formula, system, method, remark, energy of the heaped or upright form less the flat-lying form [eV]
Ir_4 on TiN(111) with the next N plane completely substituted by O, before reaction with the surface, GGA-PBEsol, the same calculation in r2SCAN+rVV10 missed its lab check; an idealized termination; the flat form isn't level, -0.87
4-atom Mo nanocluster on the (101) face of α-cristobalite SiO2 carrying 2.4 Me3SiO groups/nm² and 2.4 OH groups/nm², before reaction with the surface, HSE06+D3(BJ)//r2SCAN+rVV10, "the same calculation in r2SCAN+rVV10 missed its lab check; may include a change of the surface itself; an atom lies within the surface; rests on an intact structure that is metastable against reacting with the surface; the program warned about an electronic state; the flat form may be barely stable, or a saddle; the flat form isn't level", -0.69
a 6-atom Ni cluster on monolayer h-BN, unreacted with the surface, r2SCAN+rVV10, this method missed its lab check; the flat form isn't level, -1.01
4-atom gold cluster adsorbed on θ-TaN(0001) whose next N sites are all filled by NH, before reaction with the surface, GGA-PBEsol, "the same calculation in r2SCAN+rVV10 missed its lab check; a larger cell may hold a lower, longer shape; an idealized termination", -0.52
rhodium cluster (n = 4) on a bare alpha-phase Al2O3(0001) substrate, before reaction with the surface, r2SCAN+rVV10, this method missed its lab check; the flat form isn't level, 0.32
5-atom nickel cluster on an unsupported MoS2 monolayer with one out of 16 upper-layer S atoms missing, before reaction with the surface, r2SCAN+rVV10, this method missed its lab check; rests on an intact structure that is metastable against reacting with the surface, -0.09
"5-atom Cu cluster on Ru(0001), with a full layer of H in fcc hollows", before reaction with the surface, r2SCAN+rVV10, this method missed its lab check, 0.12
"a 4-atom Ta cluster on bare Si(100), with buckled dimers (p(2×2))", unreacted with the surface, rev-vdW-DF2, the same calculation in r2SCAN+rVV10 missed its lab check; an atom lies within the surface; may include a change of the surface itself; the flat form isn't level, 1.47